Crystal  Space group  System  Method  Remark  Result
TbPS4  I4_1/acd  (213) facet, top layer S (out of PS), then 2 S (out of Tb2S2), S, 2 S, 2 Tb (out of Tb2S2), P (out of PS) and P3S3, from the bulk band edges  r²SCAN  4f levels left out  VBM depth below vacuum 6.73 eV
Sr2SnS4  Ama2  Sb substitutional on Sn  DD-RSH-CAM  -  (+1/−1) CTL above the VBM 2.79 eV; (+1/−1) CTL below the CBM 1.52 eV
Ti2P  P-62m  (0001) surface, ending in Ti3P2 over Ti3P  r²SCAN  -  electron work function 3.78 eV
Co3Ga  Fm-3m  (111) facet, top layer a half-occupied layer of Ga, then Co  r²SCAN  -  site-projected magnetic moment of the outermost Co atoms 1.82 Bohr magnetons
LiHSeO3  P212121  (001) surface, ending in O over Li  r²SCAN  -  calculated surface band gap 4.71 eV
Lu3B5O12  Pmna  self-localized hole  r²SCAN  -  polaron binding energy 0.96 eV; energy level above the valence band maximum 2.21 eV; lattice distortion energy 1.25 eV; hopping barrier 0.35 eV
CaGa2Se4  Fddd  Si substitutional on Ga, 32h site at (0.12, 0.26, 0.75)  r2SCAN with HSE06 band edges  further charges may be stable  (+1/−1) CTL above the VBM 2.50 eV; (+1/−1) CTL below the CBM 0.53 eV
Sr2Ru2Ge2N  C2/m  (100) facet, top layer a half-occupied layer of N, then Sr  r²SCAN  -  γ_surf 1.14 J m-2
AgAlTeSe  I212121  -  r2SCAN+rVV10 with HSE06 band edges  -  p-type pinning level above the valence band edge 0.12 eV; n-type Fermi-level limit below the conduction band edge 0.83 eV
CaFe2O4-type CaGa2O4  -  (101) facet, top layer O (out of GaO), then O, Ga (out of GaO) and Ca  r²SCAN  -  surface relaxation Δz of the outer O atoms (relative to the slab center, outward positive) -0.18 Å
InGa3N4  P-43m  Fe substitutional on Ga, reservoirs: phases into which the host would decompose  r2SCAN with HSE06 band edges  -  formation energy for EF in the middle of the band gap 0.48 eV
TlSn2Br5  I4/mcm  (001) facet, top layer a half-occupied layer of Tl, then 2 Br  r2SCAN+rVV10  -  average surface stress (fxx + fyy)/2 (positive in tension) -0.1 N/m
cubic K2TeCl6  -  (211) facet, top layer KCl (out of K2TeCl2), then a half-occupied layer of Cl and K2TeCl2, from the bulk band edges  HSE06  -  VBM depth below vacuum 6.62 eV
corundum Al2O3  -  migration of the W interstitial, q = +2, unpaired electrons: 2  RPA+ on r2SCAN's orbitals  1 of the search's elastic bands or relaxations gave no result, which could hide a lower path; this method missed its lab check  migration barrier along [0 0 1] 4.00 eV
VIrGe  F-43m  (100) facet, top layer VGe, then Ir, from the bulk band edges  HSE06  -  VBM depth below vacuum 4.86 eV
C15 NbCr2  Fd-3m  (110) facet, top layer Cr, then NbCr  r²SCAN  -  electron work function 4.18 eV
η-Mo4Co2C  -  (100) facet, top layer Mo2C2, then 2 Co  r²SCAN  -  electron work function 4.24 eV
beta-Ga2Se3  -  Ce substitutional on Ga, crystallographic site 4a located at 0.03, 0.25, 0.5  r2SCAN with HSE06 band edges  -  zero-phonon line (ZPL) for electron capture at q = +1 1.62 eV; relaxation energy for electron capture in charge state +1 0.29 eV; average vibrational quantum for electron capture by a centre of charge +1 20 meV; S (Huang–Rhys, lower bound) for e⁻ capture at q = +1 14.1; classical energy barrier to non-radiative electron capture by the defect in charge state +1 1.53 eV; Eem (radiative e⁻ capture, initial charge +1) 1.33 eV
CuPt2S4  P2/m  Se substitutional on S, defect on 2n (0.24, 0.5, 0.78), at its most favourable allowed chemical potentials  r2SCAN with HSE06 band edges  -  ΔEf(q = 0) with the Fermi energy at the VBM 0.02 eV
C6H8CdN10O4  C2/c  (110) facet, top layer H, then N, from the bulk band edges  HSE06  -  VBM depth below vacuum 7.71 eV
CsNa8B21O36  I-4  Cs vacancy  HSE06  further charges may be stable  (0/−1) CTL above the VBM 0.87 eV; (0/−1) CTL below the CBM 5.68 eV
TiSnSb  Fddd  V_Sn migration, path: the easiest  r2SCAN on a learned potential's paths  -  diffusion barrier 0.61 eV
Y3Ge4  Cmcm  (010) facet, top layer 2 Ge, then Y  r²SCAN  -  electron work function 3.57 eV
Rb2HfF6  P-3m1  (01-11) facet, top layer 2 F, then F  r²SCAN  -  γ_surf 0.20 J m-2